{"compound": "SnCdO₂", "space_group": "P4mm, #99", "system": "pressure: 1 GPa", "method": "PBE0@PBE", "calculated band gap E_g [eV]": 1.58}
{"compound": "ordered Mg₀.₂Cd₀.₆Zn₀.₂Te", "space_group": "Cm, #8", "method": "HSE06@PBE", "calculated band gap E_g [eV]": 1.85}